Calculated properties

## La3NaTe4 in I4/mmm
r2SCAN+rVV10 results
formation energy: -1.75 eV per atom

## Pa3Te in Pm-3m
r2SCAN meta-GGA results
formation energy: -0.41 eV per atom

## AlPt2Pa in P63/mmc
r2SCAN meta-GGA results
formation energy: -1.11 eV per atom

## Sn3NiDy3 in Imm2
r2SCAN meta-GGA results
formation energy: -0.69 eV per atom

## IrYGe in Pnma
r2SCAN meta-GGA results
formation energy: -0.99 eV per atom

## Ga2Te3 in Cc
r2SCAN meta-GGA results
formation energy: -0.40 eV per atom
observed: Ga2Te3 (F-43m): formation enthalpy -199 kJ/mol (298 K, calorimetry)

## AgRhMg2 in P4/mmm
r2SCAN meta-GGA results
formation energy: -0.38 eV per atom

## GaCu2BS4 in I-4
r2SCAN meta-GGA results
formation energy: -0.57 eV per atom